Calculated properties

We ran ωB97M-V//r2SCAN+rVV10 on Mo(CO)6 adsorbed on a full inhibitor layer of trimethoxy(propyl)silane (bound by Si(nPr)(OMe)3 + H* → SiC5H13O2* + CH4O; 2.8 per nm²), less one molecule per cell, on a-SiO2 with an OH site density of 4.1 sites/nm² (cell footprint 1.45 nm²) (remark: not checked against measurements; one patch of a glass that a learned potential made; the slab has a lower form) and found that its adsorption energy for molecular (undissociated) adsorption, negative if favourable is -0.76 eV.